First-principles data

NbN (niobium nitride) (P-6m2), palladium diffusing by the vacancy mechanism, on the Nb sublattice, in a pair with one Nb vacancy
functional: r²SCAN
Bader charge of Pd (at the transition state): 0.08 e
magnetic moment of Pd (at the transition state): 0 μB
relaxation volume (at the transition state): -1.1 Å³
shortest Pd-N distance (at the transition state): 2.35 Å
shortest Pd-Nb distance (at the transition state): 2.83 Å

tetragonal SrTiO3(001) with a TiO2 top layer, initially bare, after 5.0 HBr per nm² are adsorbed, removal of one surface atom as TiBr4(g), periodic surface cell, 1.21 nm² in area
functional: rev-vdW-DF2//r2SCAN+rVV10
remark: not checked against measurements; a rebuilt layer, which a real surface needn't reach; an upper bound
removal energy (at the easiest site found, with any ligands taken from the surface): 4.93 eV

free film of non-polar orthorhombic (Pbcn) Hf0.5Zr0.5O2, Δμ(H2O) = -1.0 eV vs. the isolated molecule at 0 K, from bulk and surface energy terms alone
functional: r2SCAN on r2SCAN+rVV10 geometries
remark: the same calculation in r2SCAN+rVV10 missed its lab check; rough under about 2 nm
thickness below which it is more stable than the monoclinic (P21/c) phase (at that phase's density): 0.54 nm

originally bare rutile-type SnO2(110) slab with 3.1 O nm⁻² removed and 2 Br added in place of each, periodic surface cell, 1.29 nm² in area
functional: r2SCAN+rVV10
remark: sensitive to the slab's thickness
number of broken back bonds in the cell: 0

Ga DB backed by three As atoms near the In0.5Ga0.5As(110)/Al2O3 interface, 1.2 Å into the In0.5Ga0.5As from interface 1, the upper (110) face of In0.5Ga0.5As against Al2O3, total charge 0, reaction: Ga-H + H2O → Ga-OH + H2
functional: r2SCAN + harmonic transition-state theory
remark: one path at one site in one model; the products have a lower arrangement; only H's modes are counted; no tunnelling; not checked against measurements
kinetic isotope effect on the reverse rate, hydrogen over deuterium (at 125 °C): 1.6
kinetic isotope effect on the reverse rate, hydrogen over deuterium (at 400 °C): 1.7

gaseous Nb(SiMe3)F4, name: tetrafluoro(trimethylsilyl)niobium
functional: ωB97M-V//ωB97X-D3(BJ)
remark: not checked against measurements
vertical ionization energy: 9.29 eV
adiabatic ionization energy (the cation is rearranged): 6.96 eV
vertical electron affinity: 0.97 eV
adiabatic electron affinity: 1.83 eV
anion vertical detachment energy: 2.47 eV

Al–O bond cleavage by HBr in the aluminum silicate cluster model Al(OH)2(H2O)-OSi(OH)3 in aqueous solution, microsolvated by 3 additional H2O, c(preassociated etchant) = 1 mol/L, entering ligand first adds to the metal center
functional: r2SCAN-D4/SMD//B3LYP-D4
remark: this method missed its lab check; the metal has fewer neighbors than in many solids, so may react far more easily than its film; the metal may hold too few waters; ωB97M-V's barriers on metals are below measured ones; forms with a further bridge, which can be much lower, were left out
Gibbs energy barrier at 25 °C (largest rise from the reactants or any minimum reached first): 61.9 kJ/mol
log10 of the Eyring rate per bond in s⁻¹ (25 °C, 1 mol/L of preassociated etchant): 1.9

atomic O on the Sc-terminated ScSi(010) surface, axes c < a < b, the most weakly bound atom of an adsorbed layer of 10.3 O atoms/nm² (6 per cell), with the others left on the surface, most stable site
functional: rev-vdW-DF2
remark: metastable, as a structure with a displaced host atom lies lower
height of O above the clean surface's top atoms: 1.81 Å
distance from O to the nearest Sc: 1.90 Å
distance from O to the nearest other O of the layer: 3.26 Å
Bader charge of O: -1.17 e

non-crystalline In–Ga–Zn oxide with [In]:[Ga]:[Zn] = 4:1:1, O atom (bonded to 2 In, 1 Ga and 1 Zn; 2.97 Å from the defect) at an O vacancy with one H 3.2 Å away (charge -1; as H on metal; the missing O was bonded to 2 In, 1 Ga and 1 Zn; the metals nearest to the vacant site are Ga at 1.5 Å, In at 1.9 Å, In at 2.1 Å, Ga at 3.7 Å and In at 3.8 Å)
functional: r²SCAN
remark: not checked against measurements; a learned potential made the glass; it may ionize in a larger cell; metals trap two of the electrons, and in HSE06 such forms are almost never as stable as charge +1; includes a lasting rearrangement of the glass; without the cell's charged background, about 0.2 eV higher per unit of positive charge; with the core hole its sign may differ
initial-state O 1s binding-energy shift (relative to its element's mean in the defect-free film): -0.07 eV
initial-state O 1s binding-energy shift (relative to the same atom without the defect): -0.05 eV

half-monolayer (2×1) phase of O in triply coordinated sites on Mo(110), O atom (in C4H9O; bonded to C, and to 2 Mo of the surface) of reacted Hf(OtBu)4 (split into C12H27HfO3 (on O) and C4H9O (on Mo)), adsorbate coverage of 0.55 per nm²
functional: r2SCAN ΔSCF on r2SCAN+rVV10 geometries
remark: not checked against measurements; other products may be lower
core-level O 1s binding-energy shift (relative to O bonded to C and Hf in gaseous Hf(OtBu)4, after adding the adsorbate-free surface's work function): -0.37 eV
initial-state part of the O 1s shift (relative to O bonded to C and Hf in gaseous Hf(OtBu)4, after adding the adsorbate-free surface's work function): 2.27 eV
final-state (screening) part of the O 1s shift (relative to O bonded to C and Hf in gaseous Hf(OtBu)4, after adding the adsorbate-free surface's work function): -2.64 eV

reaction Rh(MeCp)(chd)* → Rh(cyclo[CH2CHCHCHCHCH])(MeCp)* + H* on Rh(111) precovered with 7.6 CO per nm², 1.57 nm² cell, chd: 1,3-cyclohexadiene
functional: RPBE//rev-vdW-DF2
remark: the barrier may be too high, as the path starts above the reactants' lowest state; any barrier to entering the layer is left out
energy of the transition state relative to the gas-phase reactant: 1.02 eV

a-InGaZnO4 cooled at a rate of 3 × 10¹² K/s, O atom (bonded to 1 In and 2 Ga; 2.65 Å from the defect) at interstitial H (charge -1; as H on metal; nearest metals Zn at 1.6 Å, Ga at 1.7 Å, Zn at 3.0 Å, Ga at 3.2 Å and In at 3.3 Å)
functional: r²SCAN
remark: such values missed their lab check; a learned potential made the glass; usually not the lowest form at this charge
quadrupole coupling C_Q of ¹⁷O: 4.20 MHz
field-gradient asymmetry η: 0.66

m-ZrO2, carbon–carbon complex (C_O–C_O), defect charge -1, S = 1/2, O positions (4 × Zr, d_avg = 2.21 Å) and (3 × Zr, d_avg = 2.09 Å), ~C1 point symmetry
functional: r2SCAN on HSE06 geometries
remark: this charge is never the stable one
net spin on all the C atoms: 0.54 electrons
net spin on all the O atoms: 0.16 electrons
net spin on all the Zr atoms: 0.30 electrons

cubic diamond (C), sulfur–sulfur complex (S_C–S_C), charge -1, spin 1/2, about Cs symmetry, nucleus: C with 2 C at 1.48 Å and 2 S at 1.66 to 1.92 Å, 1.66 Å from the atom with the most spin, mean of 2 alike
functional: DD-PBE0 on HSE06 geometries
isotropic ¹³C hyperfine coupling a: 20.2 MHz
axial ¹³C hyperfine coupling b (A∥ = a + 2b): 11.1 MHz
net spin on the atom (in its Voronoi cell): 0.098 electrons

a-In-Ga-O (cation ratio In:Ga = 1:2), In atom (with a share of the trapped electrons; neighbours O at 2.13, 2.24, 2.27 and 2.44 Å; nearest metal In at 2.94 Å; 1.9 Å from the defect) at an O vacancy holding one H (charge -1; as H on metal; the missing O was bonded to 2 In and 1 Ga; nearest metals In at 1.9 Å, In at 1.9 Å, Ga at 1.9 Å, In at 3.3 Å and Ga at 3.5 Å)
functional: HSE06 on r2SCAN geometries
remark: such values missed their lab check, which had only other elements; a learned potential made the glass; metals trap two of the electrons, and in HSE06 such forms are almost never as stable as charge +1
quadrupole coupling C_Q of ¹¹⁵In: -377 MHz
field-gradient asymmetry η: 0.29

reaction Ti(N(CH3)2)2Cl2* → Ti(N(CH3)2)2Cl* + Cl* on Al-terminated γ-TiAl(110) precovered with 3.7 CH3CH(CH2)CH3 per nm², slab area 1.37 × 10⁻¹⁴ cm² per cell
functional: rev-vdW-DF2
remark: this method missed its lab check on clean surfaces' barriers; the surface itself rearranges; the layer rearranges into a higher form than its reference, and a lower one may exist; may include a further rebuilding of the surface; getting through the layer probably has a higher barrier
activation barrier from the adsorbed reactant: 1.82 eV
energy of the transition state relative to the gas-phase reactant: 1.28 eV